{"compound": "Ba2 Cd1 O2 S2 Zn1", "space_group": "Cm", "method": "BLYP", "remark": "doubtful: it includes the strain energy of another functional's geometry", "energy of mixing from BaCdOS and BaZnOS in the P63mc structure [meV/atom]": 0.616}
{"compound": "Ba4 Cd1 O4 S4 Zn3", "space_group": "Cm", "method": "DFT (PBEsol)", "energy of mixing from BaCdOS and BaZnOS in the P63mc structure [meV/atom]": 1.021}
{"compound": "Ba4ZnCd3O4S4", "space_group": "Cm", "method": "DFT (PBEsol)", "energy of mixing from BaCdOS and BaZnOS in the P63mc structure [meV/atom]": 0.687}